Simulation summary

[GGA-PBEsol] α-cristobalite SiO₂(101) with a single-silanol density of 4.9 nm⁻², band of the Hf-O stretch of O bonded to C and Hf (mixed with the rock of CH3 bonded to C; skeletal bend at CH bonded to two C and O; 2 modes per cell) at the reacting site after the step O-H* + Hf(OiPr)4 → O-Hf(OiPr)3* + iPrOH, in-plane cell area of 1.6 nm² (remark: another conformer than in r2SCAN+rVV10; the product may have lower forms): average length of the stretching bonds = 2.010 Å